DFT results

PBE gives alpha-CsCl [Pm-3m] (+0.75% biaxial strain in the (111) plane) a static dielectric constant ε_0 of 10.5. When unstrained CsCl (Pm-3m) is measured, the static permittivity is 7.2 (infrared reflectivity oscillator fit).
PBEsol predicts that Mg3SeTe2 [Imm2] (+1.5% uniaxial strain along [100]) has a static dielectric constant ε_0 of 7.9.
PBEsol+U gives LiCuS [F-43m] (at 8 GPa) a static dielectric constant ε_0 of 8.8.
PBEsol predicts that B5P3As2 [R3m] (-3% uniaxial strain along [0001]) has a static dielectric constant ε_0 of 9.7.
PBE predicts that tetragonal PbTiO3 (+2.4% uniaxial strain along [100]) has a static dielectric constant ε_0 of 38.1. As measured, unstrained PbTiO3 (tetragonal perovskite, P4mm) has a static permittivity of 200 (298 K).
PBE predicts that Pb2HfTiO6 [P4mm] (-1.5% biaxial strain in the (100) plane) has a static dielectric constant ε_0 of 136.5.
PBE+D3(BJ) predicts that ZrCl4 [P2/c] (+2.4% uniaxial strain along [100]) has a static dielectric constant ε_0 of 6.0.
PBEsol+D3(BJ)-ATM gives MgBr2 [P42/mnm] a static dielectric constant ε_0 of 8.7.
PBEsol gives zinc-blende SnC [F-43m] (remark: doubtful) a static dielectric constant ε_0 of 14.2.
PBEsol predicts that MgZnTe2 [R3m] has a static dielectric constant ε_0 of 9.8.
LDA gives GaN a static dielectric constant ε_0 of 10.0. As measured, it has a static permittivity of 9 (300 K).
PBEsol predicts that Ca3CdO4 [Cmmm] (-1.5% uniaxial strain along [100], other dimensions held) has a static dielectric constant ε_0 of 15.1.
PBEsol+D3(BJ) predicts that Mg2ZnO3 [P-3m1] (-1.5% uniaxial strain along [0001]) has a static dielectric constant ε_0 of 12.8.
PBE gives MgZn2O3 [Imm2] (+2% biaxial strain in the (001) plane) a static dielectric constant ε_0 of 8.7.
PBE gives MgZnSSe [Pmm2] (-1% uniaxial strain along [001]) a static dielectric constant ε_0 of 8.5.
PBE+D3(BJ) gives tetragonal BiOCl (at 2 GPa) a static dielectric constant ε_0 of 33.8.
PBE gives wurtzite BAs [P63mc] (+2% biaxial strain in the (0001) plane) a static dielectric constant ε_0 of 9.9.
PBEsol gives Rb2SiF6 [Fm-3m] (+1% uniaxial strain along [111], other dimensions held) a static dielectric constant ε_0 of 5.6.
PBE gives glaserite-type K3NaCr2O8 (-1% uniaxial strain along [0001]) a static dielectric constant ε_0 of 10.7.
PBE predicts that ScAlO3 perovskite [Pnma] (-1.2% biaxial strain in the (001) plane) has a static dielectric constant ε_0 of 19.8.
LDA gives 2H-WSe2 (-1% biaxial strain in the (0001) plane) a static dielectric constant ε_0 of 13.1. Experimentally, unstrained WSe2 (P63/mmc) has a static permittivity of 16 (in the basal plane).
PBE gives CdZnIn4O8 [F-43m] (remark: doubtful) a static dielectric constant ε_0 of 12.2.
PBE gives LiCdPO4 [I-4] (+1.6% biaxial strain in the (110) plane) a static dielectric constant ε_0 of 6.4.
PBEsol predicts that Ti2Pt2GeSi [P-4m2] (-0.75% biaxial strain in the (001) plane) (remark: doubtful) has a static dielectric constant ε_0 of 23.4.